Computed values

crystal  space group  case  method  result  measured
Cr₃Nb₂Ru  R-3m  -  MS0  cell volume per atom 14.0 Å^3/atom  -
zinc-blende CdSe  F-43m  +1.5% uniaxial strain along [111]  HSE06 hybrid DFT  computed energy band gap 1.44 eV  unstrained CdSe (sphalerite, F-43m): band gap = 1.7 eV (300 K, direct)
CaPb₂S₃  P-3m1  -  DFT (PBEsol)  lowest zone-centre optic mode frequency (negative when imaginary) 47.18 1/cm  -
CsGe₂PdRb  P-6m2  -  r2SCAN meta-GGA  bulk modulus B_0 18 GPa  -
C₂₄H₁₆  P2₁  at 4 GPa  TASK  m_e* 1.92 m0  -
6H-Ba₃O₉SrTa₂  -  +0.8% biaxial strain in the (0001) plane  DFT (PBEsol)  m_e* 1.26 m0  -
Mo2TiS6  P-31m  on the lattice of Hf2TiS6  DFT-LDA  electronic DOS in a window of about ±0.2 eV centered on the Fermi energy 0.916 states/eV per atom; maximum local spin moment 0.000 Bohr magnetons  -
Co₂Cu₃In₅  P3m1  -  AM05  net spin moment 0.13 μ_B/atom  -
Nb2Ti3Si4  P21/c  -  PET-OMAD-S (machine-learned potential)  cell volume per atom 14.9 Å^3/atom  -
ordered Zr₁.₅Hf₀.₅AlC  P-3m1  -  SevenNet-l3i5 (machine-learned potential)  stiffness matrix element C44 67.70 GPa; Poisson's ratio (Voigt–Reuss–Hill average) 0.287; longitudinal acoustic velocity (polycrystalline average) 5.713 km s⁻¹; isotropic aggregate V_S 3.123 km s⁻¹; Θ_D (elastic) 400.4 K  -
GeSi5  C222  +3% biaxial strain in the (001) plane  r2SCAN meta-GGA  computed energy band gap 0.29 eV  -
CuNiPd₄Sn₂  Pmmm  +4.5% shear strain between [010] and [001]  r2SCAN meta-GGA  lowest zone-centre optic mode frequency (negative when imaginary) 81.37 1/cm  -